DFT results

Task: estimate the HSE result for Ho2MgGeO6 [#29].
Answer: theoretical density 7.07 g/cm³ and signed distance to the hull of all other phases (positive above) 43 meV/atom

Q: What does r²SCAN give for ordered NiGa0.25Al0.75 [#229]?
A: The theoretical density is 6.82 g/cm³, the signed distance to the hull of all other phases (positive above) is 14 meV/atom, the cohesive energy (E_coh) is 4.62 eV per atom and the total density of states (TDOS) at EF is 0.39 per eV per atom.

Q: What does r2SCAN+D4 give for divanadium pentoxide [#12]?
A: The theoretical density is 3.41 g/cm³.
Measurements on V2O5 (Pmmn) find a density of 3.357 g/cm³.

Task: estimate the r²SCAN result for WMo14 [#87].
Answer: theoretical density 10.80 g/cm³, signed distance to the hull of all other phases (positive above) 3 meV/atom, cohesive energy (E_coh) 5.78 eV per atom and total density of states (TDOS) at EF 0.55 per eV per atom

Task: estimate the r²SCAN result for B11C12N9 [#187].
Answer: theoretical density 2.13 g/cm³, signed distance to the hull of all other phases (positive above) 50 meV/atom and cohesive energy (E_coh) 7.07 eV per atom

Task: estimate the r²SCAN result for carborundum [#136].
Answer: theoretical density 3.09 g/cm³ and cohesive energy (E_coh) 6.36 eV per atom
Experimentally, SiC (6H, P63mc) has a density of 3.21 g/cm³ (calculated from cell, X-ray). Experimentally, SiC (phase not stated) has a cohesive energy of 1230 kJ/mol (298 K, enthalpy of atomization at 25 C).

Q: What does r2SCAN+rVV10 give for TiGeSe3 [#70]?
A: The theoretical density is 5.14 g/cm³, the signed distance to the hull of all other phases (positive above) is 40 meV/atom and the cohesive energy (E_coh) is 4.26 eV per atom.

Task: estimate the r2SCAN+rVV10 result for Sr8O7 [Cmme].
Answer: theoretical density 4.82 g/cm³, signed distance to the hull of all other phases (positive above) 58 meV/atom, cohesive energy (E_coh) 5.15 eV per atom and total density of states (TDOS) at EF 0.05 per eV per atom